First-principles data

HSE predicts that Ti_In–O_i in bixbyite indium sesquioxide (charge +2, spin 1/2, on the In site with 6 O at a mean 2.19 Å, about C1 symmetry, nucleus: In with 6 O at 2.08 to 2.29 Å, 3.21 Å from the atom with the most spin) (remark: the isotropic part lacks core polarization) has a principal ¹¹⁵In hyperfine value (smallest in size) of -16.6 MHz, a principal ¹¹⁵In hyperfine value (middle in size) of -16.8 MHz and a principal ¹¹⁵In hyperfine value (largest in size) of -17.7 MHz.
ωB97M-V//ωB97X-D3(BJ) predicts that the reactant complex of the gas-phase abstraction Ni(dmap)2 + CH3 → Ni(CH3N(CH2)CH2CH(CH3)O)(dmap) + CH4 (doublet; dmap: 1-dimethylamino-2-propoxide) (remark: not checked against measurements) has an enthalpy at 298 K relative to the separated reactants of -11.3 kJ/mol.
GGA-PBEsol predicts that the band of the W-C stretch of CH bonded to two C and W (mixed with the symmetric W-C stretch of CH bonded to two C and two W; C-C stretch of CH bonded to two C and W; the lower in wavenumber of 2 such; one mode per cell) at the reacting site after the step RuCp2 → Ru(C5H5)* + C5H5* on clean (110) surface of tungsten (1.1 nm² surface cell) (remark: the product may have lower forms) has a mean length of the stretching bonds of 2.132 Å.
r²SCAN gives an O atom (bonded to 1 In and 2 Ga; 3.03 Å from the defect) at an O vacancy (charge 0; the missing O was bonded to 1 Ga and 2 Zn; nearest metals Zn at 1.5 Å, Ga at 1.7 Å, Zn at 1.9 Å, Ga at 3.2 Å and In at 3.6 Å) in amorphous indium gallium zinc oxide with an atomic ratio of In:Ga:Zn = 1:4:1 (remark: such values missed their lab check; a learned potential made the glass; includes a lasting rearrangement of the glass) a quadrupole coupling C_Q of ¹⁷O of 5.20 MHz and a field-gradient asymmetry η of 0.11.
ωB97M-V/SMD//B3LYP-D4 gives Al–N bond cleavage in AlCl2(H2O)-NH2 (a cluster model of AlN) by H3PO4 in aqueous solution (3 added explicit waters, c(etchant) = 1 mol/L, via initial addition of the new group to the metal) (remark: this method missed its lab check; the change with temperature is unreliable; the metal has fewer neighbors than in many solids, so may react far more easily than its film; the metal may hold too few waters; ωB97M-V's barriers on metals are below measured ones) a Gibbs energy barrier at 80 °C (largest rise from the reactants or any minimum reached first) of 64.9 kJ/mol, a log10 of the Eyring rate per bond in s⁻¹ (80 °C, 1 mol/L of etchant) of 3.3, a Gibbs energy barrier at 160 °C (largest rise from the reactants or any minimum reached first) of 65.5 kJ/mol and a log10 of the Eyring rate per bond in s⁻¹ (160 °C, 1 mol/L of etchant) of 5.1.
LAK on r2SCAN geometries predicts that a Ga atom (bonded to 4 O; to 5 O without the defect; 2.11 Å from the defect) at an O vacancy (charge +2; the missing O was bonded to 3 Ga; nearest metals Ga at 1.8 Å, Ga at 2.1 Å, Ga at 2.8 Å, In at 3.1 Å and Ga at 3.5 Å) in amorphous In-Ga-O with In:Ga = 1:2 (remark: such values missed their lab check; a learned potential made the glass) has a quadrupole coupling C_Q of ⁷¹Ga of -21.8 MHz.
r²SCAN gives the (10-10) surface of titanium diboride [P6/mmm, no. 191] (isostructural with AlB2, relaxed (1×1) slab 15.7 Å thick, cleaved at a 0.87 Å layer spacing to give one B face and one Ti face, for Ti lying 1.53 Å deeper than the outermost atom of the B face) (remark: r2SCAN probably overstates the clean faces' magnetism) an outward displacement from the bulk site of -0.04 Å, a lateral displacement from the bulk site of 0.00 Å, a Bader charge of 1.50 e and a shortest Ti-B distance of 2.224 Å.
rev-vdW-DF2 predicts that a subsurface N interstitial in Ti5Si3(0001) (Si/Ti termination) (N coverage 4.2 atoms/nm² (2 per cell), most weakly bound atom at its most stable site 2.15–4.3 Å below the surface, the rest staying adsorbed) (remark: this method missed its lab check on pure metals; reference state: metastable, as a structure with one of the layer's atoms under the surface lies lower) has an energy relative to N on the surface of -3.32 eV.